Computed values

- C10H12N2O8Te2 [#2]: HSE06+D3 volume 10.9 Å³/atom
- GaBN2 [P3m1], +2% biaxial strain in the (0001) plane: G0W0+BSE refractive index at 589 nm with excitons 2.388
- K2Al2Se3S [#6]: DFT-PBEsol extinction coefficient at 193 nm 1.867
- Zr6PdSe2 [#189]: DFT-r2SCAN formation energy -0.82 eV/atom
- YMgAsO [#129]: MACE-MPA-0 (machine-learned potential) shear modulus (Hill average) 32.25 GPa, Young's modulus (Hill average) 84.81 GPa, elastic constant C11 143.9 GPa, elastic constant C12 57.97 GPa, elastic constant C13 44.92 GPa, elastic constant C33 112.4 GPa
- Ti3MoCo2Si3 [#38], under biaxial strain of -2% in the (001) plane: MACE-MPA-0 (machine-learned potential) energy relative to the unstrained cell 11.21 meV/atom, mean in-plane stress, positive in tension -6.809 GPa
- W2VTe4Se2 [P3m1]: PBEsol+SOC largest spin moment on one atom 0.901 μB, largest orbital moment on one atom, in size 0.009 μB
- Ca2TaO3 [#12]: DFT-r2SCAN (remark: doubtful: a missing or small moment may come from starting with too little spin, or none) formation energy -2.45 eV/atom